Compound & Space group & Case & lab value & Functional & Remark & Result \\
\hline
MoGeSi & Pmn21 & (100) surface, 5.0 Å film & - & DFT (LDA) & - & E$_{surf}$ 2.34 J m-2 \\
trigonal Cu$_2$InAlO$_4$ & P$\bar{3}$m1 & point defect $\mathrm{Si_{Al}}$, 1/4 substitution & - & DFT (PBEsol) & - & theoretical largest E$_g$ near the Fermi energy 0.525 eV; theoretical E$_{gap}$ (HOMO-LUMO) 0.000 eV \\
(111) L12 ScIr$_3$ surface & Pm$\bar{3}$m & film thickness 9.0 Å & - & DFT (PBE) & doubtful: it includes the strain energy of another functional's geometry & E$_{surf}$ 2.21 J m-2 \\
Zr3Si3N8 & R3 & B substituting for Si, 1 in 6 & - & HSE06@PBE & - & theoretical largest E$_g$ near the Fermi energy 2.250 eV; theoretical E$_{gap}$ (HOMO-LUMO) 0.979 eV; total magnetization of the cell 1 Bohr magnetons; largest local magnetic moment (spin contribution) 0.199 Bohr magnetons \\
(0001) hcp In surface & P6$_3$/mmc & film thickness 13.2 Å & - & DFT (r2SCAN) & - & mean NN distance 3.273 Å; film thickness (nucleus to nucleus) 10.53 Å; shortest interatomic distance 3.260 Å \\
(010) orthorhombic SnSiO$_4$ surface & Cmmm & film thickness 9.7 Å & - & HSE06@PBE & - & theoretical smallest direct gap 3.130 eV \\
quartz (SiO$_2$) & P3$_2$21 & - & formation enthalpy -910.94 kJ/mol, or -3.1471 eV/atom (alpha, 298 K) & WC & doubtful: it includes the strain energy of another functional's geometry & formation energy from the elements -2.70 eV atom⁻¹ \\
HfZrTi2N4 & I-4m2 & neutral N vacancy (next to 1 Hf, 3 Ti and 2 Zr), 32-atom cell, from the pure elements & - & DFT (PBEsol) & doubtful: it includes the strain energy of another functional's geometry & E$_f$ 3.62 eV \\